DFT results

Compound & Space group & System & Theory & Theoretical energy of the lowest unoccupied state relative to the highest occupied state [eV] \\
\hline
MoW₃S₆Se₂ & P-6m2, #187 & neutral Sᵢ, periodic cell with 36 atoms & r²SCAN & 0.054 \\
AlB₂As₃ & P3m1, #156 & Te_As (next to 3 Al and 1 B), 1-in-27 replacement & GGA-PBEsol & 0.000 \\
Mg₃V₂O₈ (magnesium vanadium oxide) & Cmce, #64 & Ru_V, 1-in-4 replacement & r²SCAN & 0.370 \\
ZrHfS₂Te₂ & - & Ti_Hf in a sheet, 1-in-6 replacement & HSEsol & 0.055 \\